Simulation summary

Within r²SCAN, Ga₂Ru₂La₂B (C2/m, #12) is found to have a DOS(E_F) of 0.63 per eV per atom.